Calculated properties

We ran HSE06 on S on O's site next to a vacancy of O in bixbyite In2O3 (Ia-3) (in the lowest form on its migration path) (remark: a rival form or path lies close; not checked against measurements) and found that its P_min (q = +2, E_F at VBM), lowest principal value of the elastic dipole tensor P_ij (P > 0 for expansion) is 3.5 eV, its intermediate principal component of the defect elastic dipole in charge state +2, Fermi energy at the valence-band maximum, positive for a defect that expands the host is 12.4 eV and its largest elastic dipole eigenvalue at charge +2, Fermi energy at the valence-band maximum (positive if the lattice expands) is 20.2 eV.
When Cu(Mo) in α-moly disilicide is calculated with PBEsol (remark: not checked against measurements), the algebraically smallest eigenvalue of P_ij, the elastic dipole tensor (positive if the crystal expands) is -2.7 eV, the intermediate eigenvalue of the elastic dipole tensor (positive for lattice expansion) is 1.9 eV and the largest eigenvalue of the defect force-dipole tensor (positive when the defect expands the lattice) is 1.9 eV.
When the B(Al)-O(N) associate in w-aluminium nitride (lowest-energy configuration for each charge state) is calculated with HSE06 (remark: not checked against measurements), the P_min (q = -1, E_F at VBM), lowest principal value of the elastic dipole tensor P_ij (P > 0 for expansion) is -11.3 eV, the intermediate principal component of the defect elastic dipole in charge state -1, Fermi energy at the valence-band maximum, positive for a defect that expands the host is -7.9 eV and the largest elastic dipole eigenvalue at charge -1, Fermi energy at the valence-band maximum (positive if the lattice expands) is 8.4 eV.
When W on In's site next to a vacancy of Zn in InGaZnO4 (P2/m) (with its cations ordered, in its lowest form at each charge) is calculated with DD-r²SCAN (remark: not checked against measurements), the P_min (q = +1, E_F at VBM), lowest principal value of the elastic dipole tensor P_ij (P > 0 for expansion) is -9.6 eV, the intermediate principal component of the defect elastic dipole in charge state +1, Fermi energy at the valence-band maximum, positive for a defect that expands the host is -2.6 eV and the largest elastic dipole eigenvalue at charge +1, Fermi energy at the valence-band maximum (positive if the lattice expands) is -1.1 eV.
We ran DD-r²SCAN on the N(O)-Vac(O) associate in ordered Hf0.5Zr0.5O2 (Pc, no. 7) (ordered phase of the alloy, minimum-energy defect configuration at each q) (remark: the supercell may bias an open shell's anisotropy; not checked against measurements) and found that its P_min (q = 0), lowest principal value of the elastic dipole tensor P_ij (P > 0 for expansion) is -3.2 eV, its P_2 (q = 0), elastic dipole tensor eigenvalue with P_1 ≤ P_2 ≤ P_3 (positive for expansion) is 0.9 eV and its highest principal component of the elastic dipole tensor, P_max (charge state 0, positive for expansion of the host) is 4.5 eV.
We ran r²SCAN on the B(Mg)-Vac(Mg) associate in magnesium monoxide (Fm-3m, no. 225) (lowest-energy configuration for each charge state) (remark: not checked against measurements) and found that its P_min (q = +1, E_F at VBM), lowest principal value of the elastic dipole tensor P_ij (P > 0 for expansion) is 0.4 eV, its intermediate principal component of the defect elastic dipole in charge state +1, Fermi energy at the valence-band maximum, positive for a defect that expands the host is 4.9 eV and its largest elastic dipole eigenvalue at charge +1, Fermi energy at the valence-band maximum (positive if the lattice expands) is 10.6 eV.
When H(i) in sphalerite zinc monoselenide (in the most stable geometry along its diffusion pathway) is calculated with PBEsol (remark: not checked against measurements), the P_min (q = +1, E_F at VBM), lowest principal value of the elastic dipole tensor P_ij (P > 0 for expansion) is 5.4 eV, the intermediate principal component of the defect elastic dipole in charge state +1, Fermi energy at the valence-band maximum, positive for a defect that expands the host is 5.4 eV and the largest elastic dipole eigenvalue at charge +1, Fermi energy at the valence-band maximum (positive if the lattice expands) is 7.5 eV.
When a vacancy of O in θ-Al2O3 (C2/m) (in its lowest form at each charge) is calculated with DD-r²SCAN (remark: not checked against measurements), the P_min (q = +2, E_F at VBM), lowest principal value of the elastic dipole tensor P_ij (P > 0 for expansion) is -1.0 eV, the intermediate principal component of the defect elastic dipole in charge state +2, Fermi energy at the valence-band maximum, positive for a defect that expands the host is -0.3 eV and the largest elastic dipole eigenvalue at charge +2, Fermi energy at the valence-band maximum (positive if the lattice expands) is 11.1 eV.